Computed values

BiMoTi4(100) slab (space group C2/m), d_slab = 14.3 Å; r²SCAN; work function 3.57 eV
CoFeVTi(110) slab (space group F-43m), d_slab = 6.1 Å; r²SCAN (remark: doubtful); work function 4.41 eV
CuAg2(110) slab (space group P4/nmm), d_slab = 8.0 Å; DFT-LDA; work function 4.85 eV
Ta2NbP (space group Cmcm), (010) surface, 9.6 Å film; HSE; work function 4.33 eV
ScPd (space group Cmcm), (001) surface, 8.9 Å film; r2SCAN+D3(BJ)-ATM; work function 3.85 eV
NiCaSi2, film with its surfaces parallel to the (11-20) planes, roughly 8 angstroms thick, using the ordered phase's crystallographic axes, outermost calcium atoms replaced by lanthanum; r²SCAN; work function 3.49 eV
Rh3GeBi2(010) slab (space group Cmc2_1), d_slab = 10.1 Å; optB88-vdW; work function 4.64 eV
Pd8As2P(100) slab (space group C2/m), d_slab = 6.7 Å; r²SCAN; work function 4.78 eV
TiPo(10-10) slab (space group P6_3/mmc), d_slab = 12.9 Å; N12; work function 3.57 eV
AlAgZr(11-20) slab (space group P6_3/mmc), d_slab = 9.1 Å; rev-vdW-DF2; work function 4.57 eV
In3Ti3Sc(10-11) slab (space group P6_3/m), d_slab = 7.8 Å; HISS; work function 3.89 eV
MnTeMoO6, Cl-for-O substitution (3-fold site) in a sheet, 1 in every 24 substituted; GGA-PBEsol (remark: not the ground state; doubtful: the run may have ended in a false, metastable or unconverged electronic or spin state); work function 4.86 eV